HSE gives orthorhombic SrSi6N8 (Imm2, #44) a phonon mean free path at 50% cumulative lattice thermal conductivity at room temperature (BTE, HSE06) of 19.6 nm, an orientation-averaged phonon thermal conductivity at room temperature excluding phonon-isotope scattering (BTE with the HSE06 hybrid functional) of 13.24 W/m·K and a four-phonon scattering fraction for heat-carrying phonons at room temperature (BTE, HSE06) of 12.3 %.